We ran the study of a defect in HSE06 (in r2SCAN+rVV10's lattice) on a substitutional vanadium impurity at the Al site in ordered AlSb0.75As0.25 (P-43m) and found that its HSE06 defect acceptor level above the VBM is 0.89 eV and its min(ET − EV, EC − ET) for the deepest defect level in HSE06 is 0.55 eV.
We ran r2SCAN+U on a neutral O vacancy defect (VO) in Ni2Mn3O8 (C2/m) (O-rich regime) and found that its defect formation energy is 3.0 eV.